Simulation summary

Compound	System	Functional	Remark	Result
1T-hafnium disulphide	Mo-on-Hf substitution (Mo_Hf)	DD-RSH-CAM	-	lowest thermodynamically stable charge state -1 e
rhombohedral molybdenum disulphide	Pd-on-Mo substitution (Pd_Mo)	DD-RSH-CAM	a charge may not be stable; a lower state may be missing	lowest thermodynamically stable charge state -2 e
zinc-blende ZnTe	Mn interstitial (Mn_i)	r²SCAN+rVV10 with HSE06 band edges	a lower state may be missing; the guest may have taken a host atom's site	lowest thermodynamically stable charge state 0.00 e
an adatom of Li on free-standing monolayer 2H-MoTe2	-	dielectric-dependent range-separated hybrid r²SCAN	a charge is only barely stable	minimum stable charge state -1 e